Relaxed structures from a DFT study of the ligand transfer F* + SiH2Cl2 → Cl* + SiH2FCl, which hands Cl to a top Zn atom (originally bonded to 4 F and 1 O) on fluorinated wurtzite ZnO(10-10), with 11.9 F per nm²

They can include metastable forms and reference structures, such as a clean host or a free molecule. Learned potentials proposed many of the starting structures, and made any amorphous part.

A slab (Cl2F32H2O48SiZn64), relaxed in r2SCAN+rVV10 with the first 72 atoms held:
149
Lattice="12.232 0 0 -5.4269 10.9622 0 0 0 30" pbc="T T F"
F 7.604 2.604 6
F 3.189 5.344 6
F -1.225 8.085 6
F 6.592 10.825 6
F 5.708 0.108 6.566
F 1.293 2.848 6.566
F 9.11 5.589 6.566
F 4.696 8.329 6.566
Zn 0.763 1.065 7.164
Zn 8.58 3.806 7.164
Zn 4.166 6.546 7.164
Zn -0.249 9.287 7.164
Zn 6.806 1.475 7.353
Zn 2.391 4.216 7.353
Zn -2.023 6.957 7.353
Zn 5.794 9.697 7.353
O 2.419 0.333 7.753
O 10.237 3.073 7.753
O 5.822 5.814 7.753
O 1.407 8.554 7.753
F 8.484 0.379 7.923
F 4.069 3.119 7.923
F -0.345 5.86 7.923
F 7.472 8.6 7.923
O 11.643 0.29 8.563
Zn 10.093 1.431 8.645
O 7.228 3.031 8.563
Zn 5.678 4.171 8.645
O 2.813 5.771 8.563
Zn 1.264 6.912 8.645
O -1.601 8.512 8.563
Zn -3.151 9.652 8.645
Zn 3.641 1.34 8.679
Zn -0.774 4.081 8.679
Zn 7.043 6.822 8.679
Zn 2.629 9.562 8.679
F 5.519 0.695 8.988
F 1.105 3.436 8.988
F 8.922 6.176 8.988
F 4.507 8.917 8.988
Zn 12.2 0.006 10.413
Zn 7.785 2.747 10.413
Zn 3.371 5.487 10.413
Zn -1.044 8.228 10.413
O 9.46 1.704 10.505
O 5.045 4.444 10.505
O 0.63 7.185 10.505
O -3.784 9.925 10.505
O 3.331 1.725 10.573
O -1.083 4.466 10.573
O 6.734 7.206 10.573
O 2.319 9.947 10.573
Zn 6.114 0.017 10.766
Zn 1.699 2.757 10.766
Zn -2.716 5.498 10.766
Zn 5.102 8.238 10.766
Zn 9.171 0.023 11.44
Zn 10.832 2.724 11.447
Zn 4.756 2.763 11.44
Zn 0.342 5.504 11.44
Zn 6.417 5.465 11.447
Zn -4.073 8.244 11.44
Zn 2.002 8.205 11.447
Zn -2.412 10.946 11.447
O 0.27 1.677 11.48
O 6.446 1.766 11.519
O 8.087 4.417 11.48
O 2.031 4.507 11.519
O -2.384 7.247 11.519
O 3.673 7.158 11.48
O -0.742 9.898 11.48
O 5.433 9.988 11.519
O 2.487 0.295 13.345
O 8.662 0.392 13.308
Zn 0.798 1.318 13.341
O 10.297 3.033 13.34
O 4.259 3.127 13.318
Zn 8.61 4.063 13.348
O -0.158 5.87 13.311
Zn 4.208 6.812 13.344
O 1.468 8.512 13.345
O 7.655 8.61 13.307
Zn -0.214 9.547 13.347
Zn 6.981 1.413 13.379
Zn 2.578 4.145 13.371
O 5.888 5.768 13.352
Zn -1.837 6.885 13.372
Zn 5.984 9.64 13.37
Zn -0.497 4.117 14.044
Zn 7.322 6.857 14.047
Zn 2.901 9.599 14.047
Zn 3.914 1.38 14.069
O 5.55 0.337 14.217
O 1.136 3.071 14.188
O 8.957 5.819 14.206
O 4.547 8.574 14.186
O 11.683 0.334 14.347
O 7.258 3.077 14.344
O 2.862 5.811 14.316
O -1.573 8.555 14.326
Zn 10.001 1.365 14.419
Zn 1.185 6.84 14.433
Zn -3.247 9.591 14.419
Zn 5.579 4.109 14.45
F -1.101 4.755 15.83
F 6.731 7.542 15.83
F 2.321 10.266 15.836
F 3.317 2.058 15.851
Zn 1.426 2.698 16.081
Zn 9.261 5.429 16.096
Zn 4.856 8.216 16.08
Zn 0.433 10.915 16.109
Zn 0.093 0.066 16.203
Zn 7.898 2.789 16.197
Zn 3.492 5.542 16.18
Zn -0.938 8.259 16.169
O 9.451 1.651 16.27
O 5.024 4.389 16.318
O 0.604 7.123 16.274
O -3.793 9.872 16.272
F 1.809 4.523 16.726
F 6.286 1.727 16.874
F -2.551 7.206 16.872
F 5.289 9.965 16.9
O 3.583 7.238 16.957
O 0.24 1.717 17.08
O 8.06 4.441 17.068
O -0.75 9.89 17.068
Zn 9.032 0.099 17.475
Zn 4.613 2.822 17.518
Zn 0.205 5.574 17.481
Zn 8.016 8.301 17.457
Zn 1.959 7.934 17.648
Zn 10.804 2.442 17.653
Zn 6.406 5.149 17.69
Zn -2.415 10.597 17.656
F 3.596 1.38 18.267
F -0.902 4.222 18.274
F 6.924 6.941 18.262
F 2.511 9.703 18.275
F 9.841 1.231 18.825
F 1.027 6.708 18.838
F -3.389 9.395 18.824
F 5.563 3.851 18.86
Cl 2.378 3.819 19.611
Cl 4.224 6.625 19.99
Si 3.172 5.162 20.952
H 2.047 5.784 21.668
H 4.093 4.418 21.826

A slab (Cl2F32H2O48SiZn64), relaxed in r2SCAN+rVV10 with the first 72 atoms held:
149
Lattice="12.232 0 0 -5.4269 10.9622 0 0 0 30" pbc="T T F"
F 7.604 2.604 6
F 3.189 5.344 6
F -1.225 8.085 6
F 6.592 10.825 6
F 5.708 0.108 6.566
F 1.293 2.848 6.566
F 9.11 5.589 6.566
F 4.696 8.329 6.566
Zn 0.763 1.065 7.164
Zn 8.58 3.806 7.164
Zn 4.166 6.546 7.164
Zn -0.249 9.287 7.164
Zn 6.806 1.475 7.353
Zn 2.391 4.216 7.353
Zn -2.023 6.957 7.353
Zn 5.794 9.697 7.353
O 2.419 0.333 7.753
O 10.237 3.073 7.753
O 5.822 5.814 7.753
O 1.407 8.554 7.753
F 8.484 0.379 7.923
F 4.069 3.119 7.923
F -0.345 5.86 7.923
F 7.472 8.6 7.923
O 11.643 0.29 8.563
Zn 10.093 1.431 8.645
O 7.228 3.031 8.563
Zn 5.678 4.171 8.645
O 2.813 5.771 8.563
Zn 1.264 6.912 8.645
O -1.601 8.512 8.563
Zn -3.151 9.652 8.645
Zn 3.641 1.34 8.679
Zn -0.774 4.081 8.679
Zn 7.043 6.822 8.679
Zn 2.629 9.562 8.679
F 5.519 0.695 8.988
F 1.105 3.436 8.988
F 8.922 6.176 8.988
F 4.507 8.917 8.988
Zn 12.2 0.006 10.413
Zn 7.785 2.747 10.413
Zn 3.371 5.487 10.413
Zn -1.044 8.228 10.413
O 9.46 1.704 10.505
O 5.045 4.444 10.505
O 0.63 7.185 10.505
O -3.784 9.925 10.505
O 3.331 1.725 10.573
O -1.083 4.466 10.573
O 6.734 7.206 10.573
O 2.319 9.947 10.573
Zn 6.114 0.017 10.766
Zn 1.699 2.757 10.766
Zn -2.716 5.498 10.766
Zn 5.102 8.238 10.766
Zn 9.171 0.023 11.44
Zn 10.832 2.724 11.447
Zn 4.756 2.763 11.44
Zn 0.342 5.504 11.44
Zn 6.417 5.465 11.447
Zn -4.073 8.244 11.44
Zn 2.002 8.205 11.447
Zn -2.412 10.946 11.447
O 0.27 1.677 11.48
O 6.446 1.766 11.519
O 8.087 4.417 11.48
O 2.031 4.507 11.519
O -2.384 7.247 11.519
O 3.673 7.158 11.48
O -0.742 9.898 11.48
O 5.433 9.988 11.519
O 2.485 0.293 13.346
O 8.665 0.39 13.307
Zn 0.799 1.317 13.343
O 10.296 3.033 13.338
O 4.248 3.124 13.313
Zn 8.611 4.064 13.346
O 5.89 5.773 13.345
O -0.162 5.87 13.305
Zn 4.213 6.814 13.342
O 1.467 8.518 13.342
O 7.652 8.613 13.309
Zn -0.217 9.552 13.349
Zn 6.98 1.404 13.378
Zn 2.572 4.148 13.376
Zn -1.842 6.884 13.372
Zn 5.977 9.638 13.379
Zn -0.497 4.116 14.038
Zn 7.324 6.859 14.05
Zn 2.903 9.598 14.046
Zn 3.907 1.382 14.075
O 5.545 0.341 14.223
O 1.134 3.07 14.199
O 8.955 5.816 14.21
O 4.543 8.567 14.211
O 7.257 3.073 14.331
O 2.862 5.819 14.318
O -1.576 8.554 14.324
O 11.685 0.336 14.355
Zn 10.001 1.368 14.417
Zn 5.58 4.107 14.427
Zn 1.181 6.84 14.417
Zn -3.25 9.591 14.427
F -1.093 4.772 15.815
F 6.725 7.537 15.828
F 2.323 10.286 15.826
F 3.295 2.047 15.86
Zn 1.411 2.707 16.099
Zn 9.265 5.425 16.104
Zn 4.841 8.191 16.108
Zn 0.428 10.92 16.12
Zn 0.089 0.075 16.215
Zn 7.89 2.795 16.183
Zn 3.49 5.546 16.178
Zn -0.928 8.246 16.161
O 9.446 1.66 16.265
O 5.021 4.383 16.279
O 0.619 7.119 16.26
O -3.798 9.879 16.282
F 1.812 4.529 16.737
F 6.292 1.732 16.876
F -2.554 7.207 16.865
F 5.278 9.963 16.888
O 0.224 1.727 17.106
O 8.045 4.443 17.061
O 3.626 7.195 17.057
O -0.745 9.873 17.062
Zn 9.019 0.087 17.456
Zn 4.613 2.831 17.496
Zn 0.195 5.568 17.484
Zn 8.011 8.294 17.459
Zn 1.959 7.914 17.644
Zn 10.767 2.449 17.651
Zn 6.388 5.164 17.661
Zn -2.403 10.582 17.662
F -0.982 4.248 18.242
F 3.68 1.348 18.261
F 6.9 6.948 18.257
F 2.496 9.689 18.252
F 9.827 1.203 18.815
F 5.445 3.952 18.835
F 1 6.709 18.82
F -3.369 9.367 18.825
H 1.48 0.809 19.584
Cl 2.084 3.654 19.644
H -0.409 2.302 20.08
Si 1.02 2.014 20.29
Cl 1.348 1.764 22.28

A slab (Cl2F32H2O48SiZn64), relaxed in r2SCAN+rVV10 with the first 72 atoms held:
149
Lattice="12.232 0 0 -5.4269 10.9622 0 0 0 30" pbc="T T F"
F 7.604 2.604 6
F 3.189 5.344 6
F -1.225 8.085 6
F 6.592 10.825 6
F 5.708 0.108 6.566
F 1.293 2.848 6.566
F 9.11 5.589 6.566
F 4.696 8.329 6.566
Zn 0.763 1.065 7.164
Zn 8.58 3.806 7.164
Zn 4.166 6.546 7.164
Zn -0.249 9.287 7.164
Zn 6.806 1.475 7.353
Zn 2.391 4.216 7.353
Zn -2.023 6.957 7.353
Zn 5.794 9.697 7.353
O 2.419 0.333 7.753
O 10.237 3.073 7.753
O 5.822 5.814 7.753
O 1.407 8.554 7.753
F 8.484 0.379 7.923
F 4.069 3.119 7.923
F -0.345 5.86 7.923
F 7.472 8.6 7.923
O 11.643 0.29 8.563
Zn 10.093 1.431 8.645
O 7.228 3.031 8.563
Zn 5.678 4.171 8.645
O 2.813 5.771 8.563
Zn 1.264 6.912 8.645
O -1.601 8.512 8.563
Zn -3.151 9.652 8.645
Zn 3.641 1.34 8.679
Zn -0.774 4.081 8.679
Zn 7.043 6.822 8.679
Zn 2.629 9.562 8.679
F 5.519 0.695 8.988
F 1.105 3.436 8.988
F 8.922 6.176 8.988
F 4.507 8.917 8.988
Zn 12.2 0.006 10.413
Zn 7.785 2.747 10.413
Zn 3.371 5.487 10.413
Zn -1.044 8.228 10.413
O 9.46 1.704 10.505
O 5.045 4.444 10.505
O 0.63 7.185 10.505
O -3.784 9.925 10.505
O 3.331 1.725 10.573
O -1.083 4.466 10.573
O 6.734 7.206 10.573
O 2.319 9.947 10.573
Zn 6.114 0.017 10.766
Zn 1.699 2.757 10.766
Zn -2.716 5.498 10.766
Zn 5.102 8.238 10.766
Zn 9.171 0.023 11.44
Zn 10.832 2.724 11.447
Zn 4.756 2.763 11.44
Zn 0.342 5.504 11.44
Zn 6.417 5.465 11.447
Zn -4.073 8.244 11.44
Zn 2.002 8.205 11.447
Zn -2.412 10.946 11.447
O 0.27 1.677 11.48
O 6.446 1.766 11.519
O 8.087 4.417 11.48
O 2.031 4.507 11.519
O -2.384 7.247 11.519
O 3.673 7.158 11.48
O -0.742 9.898 11.48
O 5.433 9.988 11.519
O 2.486 0.292 13.345
O 8.664 0.391 13.309
Zn 0.797 1.315 13.34
O 10.298 3.033 13.342
O 4.253 3.128 13.314
Zn 8.61 4.061 13.347
O 5.889 5.768 13.348
O -0.158 5.87 13.309
Zn 4.213 6.813 13.342
O 1.469 8.518 13.343
O 7.651 8.609 13.308
Zn -0.214 9.554 13.349
Zn 6.982 1.409 13.378
Zn 2.575 4.15 13.375
Zn -1.837 6.885 13.37
Zn 5.977 9.636 13.374
Zn -0.495 4.114 14.044
Zn 7.324 6.854 14.045
Zn 3.909 1.383 14.069
Zn 2.901 9.601 14.053
O 5.547 0.342 14.221
O 1.136 3.068 14.186
O 8.959 5.817 14.203
O 4.543 8.568 14.206
O 11.682 0.332 14.347
O 7.258 3.073 14.341
O 2.861 5.821 14.319
O -1.572 8.554 14.324
Zn 10.001 1.366 14.422
Zn 5.578 4.104 14.442
Zn 1.181 6.843 14.421
Zn -3.248 9.587 14.42
F -1.086 4.783 15.824
F 6.731 7.52 15.831
F 2.311 10.267 15.838
F 3.312 2.056 15.85
Zn 1.426 2.691 16.082
Zn 9.27 5.432 16.094
Zn 4.853 8.192 16.098
Zn 0.423 10.939 16.12
Zn 0.094 0.059 16.202
Zn 7.894 2.79 16.196
Zn 3.489 5.544 16.179
Zn -0.936 8.261 16.164
O 9.448 1.653 16.272
O 5.021 4.388 16.299
O 0.616 7.134 16.268
O -3.793 9.865 16.275
F 1.803 4.525 16.702
F 6.279 1.746 16.889
F -2.549 7.208 16.873
F 5.284 9.957 16.89
O 3.624 7.205 17.036
O 0.235 1.712 17.076
O 8.058 4.448 17.056
O -0.742 9.886 17.07
Zn 9.037 0.096 17.472
Zn 4.596 2.85 17.543
Zn 0.215 5.567 17.475
Zn 8.013 8.297 17.466
Zn 6.405 5.175 17.648
Zn 1.962 7.945 17.607
Zn 10.805 2.438 17.661
Zn -2.41 10.589 17.66
F 3.619 1.368 18.259
F -0.912 4.226 18.259
F 6.895 6.957 18.267
F 2.519 9.693 18.268
F 9.85 1.219 18.825
F 1.073 6.689 18.817
F -3.375 9.383 18.827
F 5.511 3.951 18.85
Cl 2.406 3.792 19.599
H 3.815 6.311 19.576
Si 3.193 5.435 20.584
H 2.103 6.057 21.345
Cl 4.617 4.807 21.894

A slab (Cl2F32H2O48SiZn64), relaxed in r2SCAN+rVV10 with the first 72 atoms held:
149
Lattice="12.232 0 0 -5.4269 10.9622 0 0 0 30" pbc="T T F"
F 7.604 2.604 6
F 3.189 5.344 6
F -1.225 8.085 6
F 6.592 10.825 6
F 5.708 0.108 6.566
F 1.293 2.848 6.566
F 9.11 5.589 6.566
F 4.696 8.329 6.566
Zn 0.763 1.065 7.164
Zn 8.58 3.806 7.164
Zn 4.166 6.546 7.164
Zn -0.249 9.287 7.164
Zn 6.806 1.475 7.353
Zn 2.391 4.216 7.353
Zn -2.023 6.957 7.353
Zn 5.794 9.697 7.353
O 2.419 0.333 7.753
O 10.237 3.073 7.753
O 5.822 5.814 7.753
O 1.407 8.554 7.753
F 8.484 0.379 7.923
F 4.069 3.119 7.923
F -0.345 5.86 7.923
F 7.472 8.6 7.923
O 11.643 0.29 8.563
Zn 10.093 1.431 8.645
O 7.228 3.031 8.563
Zn 5.678 4.171 8.645
O 2.813 5.771 8.563
Zn 1.264 6.912 8.645
O -1.601 8.512 8.563
Zn -3.151 9.652 8.645
Zn 3.641 1.34 8.679
Zn -0.774 4.081 8.679
Zn 7.043 6.822 8.679
Zn 2.629 9.562 8.679
F 5.519 0.695 8.988
F 1.105 3.436 8.988
F 8.922 6.176 8.988
F 4.507 8.917 8.988
Zn 12.2 0.006 10.413
Zn 7.785 2.747 10.413
Zn 3.371 5.487 10.413
Zn -1.044 8.228 10.413
O 9.46 1.704 10.505
O 5.045 4.444 10.505
O 0.63 7.185 10.505
O -3.784 9.925 10.505
O 3.331 1.725 10.573
O -1.083 4.466 10.573
O 6.734 7.206 10.573
O 2.319 9.947 10.573
Zn 6.114 0.017 10.766
Zn 1.699 2.757 10.766
Zn -2.716 5.498 10.766
Zn 5.102 8.238 10.766
Zn 9.171 0.023 11.44
Zn 10.832 2.724 11.447
Zn 4.756 2.763 11.44
Zn 0.342 5.504 11.44
Zn 6.417 5.465 11.447
Zn -4.073 8.244 11.44
Zn 2.002 8.205 11.447
Zn -2.412 10.946 11.447
O 0.27 1.677 11.48
O 6.446 1.766 11.519
O 8.087 4.417 11.48
O 2.031 4.507 11.519
O -2.384 7.247 11.519
O 3.673 7.158 11.48
O -0.742 9.898 11.48
O 5.433 9.988 11.519
O 2.478 0.296 13.341
O 8.666 0.386 13.321
Zn 0.792 1.33 13.348
O 10.303 3.022 13.35
O 4.26 3.13 13.313
Zn 8.625 4.069 13.347
O 5.893 5.78 13.346
O -0.166 5.875 13.308
Zn 4.208 6.811 13.345
O 1.474 8.515 13.341
O 7.654 8.604 13.309
Zn -0.219 9.528 13.336
Zn 6.984 1.41 13.375
Zn 2.586 4.152 13.37
Zn -1.845 6.891 13.376
Zn 5.979 9.634 13.374
Zn 3.919 1.375 14.046
Zn -0.505 4.123 14.044
Zn 7.338 6.846 14.058
Zn 2.9 9.6 14.064
O 5.545 0.318 14.177
O 1.137 3.092 14.19
O 8.975 5.812 14.228
O 4.543 8.566 14.203
O 11.675 0.336 14.341
O 7.275 3.076 14.319
O 2.844 5.822 14.323
O -1.57 8.553 14.343
Zn 9.992 1.363 14.45
Zn 5.6 4.108 14.43
Zn 1.168 6.854 14.417
Zn -3.249 9.592 14.418
F 3.289 2.052 15.818
F 6.752 7.541 15.834
F -1.055 4.751 15.853
F 2.288 10.21 15.869
Zn 1.419 2.74 16.082
Zn 9.299 5.416 16.13
Zn 4.873 8.198 16.093
Zn 0.403 10.89 16.068
Zn 0.088 0.057 16.194
Zn 7.872 2.777 16.195
Zn 3.479 5.574 16.172
Zn -0.943 8.277 16.197
O 9.42 1.632 16.315
O 5.009 4.425 16.266
O 0.635 7.167 16.272
O -3.794 9.874 16.271
F 6.126 1.798 16.597
F 1.866 4.502 16.885
F -2.548 7.215 16.878
F 5.282 9.963 16.87
O 0.232 1.725 17.041
O 8.012 4.451 17.015
O 3.658 7.214 17.051
O -0.773 9.92 17.089
Zn 4.567 2.839 17.414
Zn 9.021 0.095 17.531
Zn 0.266 5.659 17.506
Zn 8.012 8.305 17.468
Zn 2.017 7.972 17.636
Zn 10.802 2.377 17.673
Zn 6.375 5.164 17.656
Zn -2.443 10.645 17.655
F 3.513 1.465 18.256
F 6.914 6.937 18.267
F 2.533 9.695 18.345
Cl -1.154 4.394 18.721
F 7.411 1.473 18.768
F 5.46 3.87 18.8
F 1.14 6.757 18.847
F -3.404 9.426 18.821
F 10.07 1.039 18.869
Si 7.37 1.811 20.35
Cl 8.195 3.646 20.599
H 5.952 1.828 20.733
H 8.18 0.798 21.037

A slab (Cl2F32H2O48SiZn64), relaxed in r2SCAN+rVV10 with the first 72 atoms held:
149
Lattice="12.232 0 0 -5.4269 10.9622 0 0 0 30" pbc="T T F"
F 7.604 2.604 6
F 3.189 5.344 6
F -1.225 8.085 6
F 6.592 10.825 6
F 5.708 0.108 6.566
F 1.293 2.848 6.566
F 9.11 5.589 6.566
F 4.696 8.329 6.566
Zn 0.763 1.065 7.164
Zn 8.58 3.806 7.164
Zn 4.166 6.546 7.164
Zn -0.249 9.287 7.164
Zn 6.806 1.475 7.353
Zn 2.391 4.216 7.353
Zn -2.023 6.957 7.353
Zn 5.794 9.697 7.353
O 2.419 0.333 7.753
O 10.237 3.073 7.753
O 5.822 5.814 7.753
O 1.407 8.554 7.753
F 8.484 0.379 7.923
F 4.069 3.119 7.923
F -0.345 5.86 7.923
F 7.472 8.6 7.923
O 11.643 0.29 8.563
Zn 10.093 1.431 8.645
O 7.228 3.031 8.563
Zn 5.678 4.171 8.645
O 2.813 5.771 8.563
Zn 1.264 6.912 8.645
O -1.601 8.512 8.563
Zn -3.151 9.652 8.645
Zn 3.641 1.34 8.679
Zn -0.774 4.081 8.679
Zn 7.043 6.822 8.679
Zn 2.629 9.562 8.679
F 5.519 0.695 8.988
F 1.105 3.436 8.988
F 8.922 6.176 8.988
F 4.507 8.917 8.988
Zn 12.2 0.006 10.413
Zn 7.785 2.747 10.413
Zn 3.371 5.487 10.413
Zn -1.044 8.228 10.413
O 9.46 1.704 10.505
O 5.045 4.444 10.505
O 0.63 7.185 10.505
O -3.784 9.925 10.505
O 3.331 1.725 10.573
O -1.083 4.466 10.573
O 6.734 7.206 10.573
O 2.319 9.947 10.573
Zn 6.114 0.017 10.766
Zn 1.699 2.757 10.766
Zn -2.716 5.498 10.766
Zn 5.102 8.238 10.766
Zn 9.171 0.023 11.44
Zn 10.832 2.724 11.447
Zn 4.756 2.763 11.44
Zn 0.342 5.504 11.44
Zn 6.417 5.465 11.447
Zn -4.073 8.244 11.44
Zn 2.002 8.205 11.447
Zn -2.412 10.946 11.447
O 0.27 1.677 11.48
O 6.446 1.766 11.519
O 8.087 4.417 11.48
O 2.031 4.507 11.519
O -2.384 7.247 11.519
O 3.673 7.158 11.48
O -0.742 9.898 11.48
O 5.433 9.988 11.519
O 2.488 0.296 13.347
O 8.661 0.388 13.31
Zn 0.798 1.314 13.339
O 10.297 3.03 13.344
O 4.253 3.127 13.321
O -0.157 5.867 13.311
Zn 4.219 6.806 13.339
O 1.467 8.521 13.337
O 7.653 8.604 13.308
Zn -0.212 9.558 13.347
Zn 6.978 1.407 13.378
Zn 8.609 4.063 13.35
Zn 2.577 4.154 13.374
O 5.897 5.766 13.351
Zn -1.834 6.886 13.368
Zn 5.981 9.632 13.373
Zn -0.498 4.114 14.047
Zn 2.907 9.594 14.044
Zn 3.904 1.388 14.086
Zn 7.339 6.845 14.051
O 5.543 0.343 14.223
O 1.138 3.068 14.182
O 8.976 5.812 14.21
O 4.547 8.563 14.198
O 11.679 0.333 14.343
O 7.255 3.071 14.335
O 2.862 5.825 14.317
O -1.574 8.559 14.316
Zn 9.997 1.365 14.421
Zn 1.183 6.848 14.414
Zn -3.248 9.589 14.414
Zn 5.58 4.107 14.452
F 6.742 7.526 15.827
F 2.309 10.235 15.835
F 3.297 2.038 15.889
F -1.068 4.742 15.85
Zn 1.407 2.717 16.08
Zn 9.299 5.433 16.11
Zn 4.86 8.175 16.085
Zn 0.428 10.927 16.116
Zn 0.094 0.056 16.194
Zn 7.89 2.79 16.193
Zn 3.464 5.548 16.189
Zn -0.942 8.286 16.158
O 9.432 1.633 16.276
O 4.996 4.392 16.302
O 0.624 7.181 16.252
O -3.794 9.866 16.27
F 1.73 4.573 16.658
F 6.274 1.737 16.869
F -2.55 7.226 16.868
F 5.285 9.946 16.867
O 8.022 4.468 17.001
O 3.635 7.207 17.045
O 0.233 1.712 17.072
O -0.76 9.906 17.071
Zn 9.025 0.059 17.454
Zn 4.599 2.843 17.527
Zn 0.218 5.669 17.481
Zn 8.004 8.299 17.466
Zn 1.99 7.97 17.622
Zn 10.779 2.366 17.664
Zn 6.388 5.171 17.653
Zn -2.428 10.596 17.654
F 3.621 1.356 18.326
F 6.892 6.953 18.265
F 2.47 9.725 18.286
Cl -1.159 4.371 18.728
F 9.901 1.088 18.829
F 2.852 3.794 18.846
F 5.612 3.857 18.841
F 1.098 6.756 18.825
F -3.42 9.416 18.828
H 1.423 2.047 19.902
Si 2.459 3.037 20.229
H 3.691 2.512 20.827
Cl 1.669 4.465 21.432
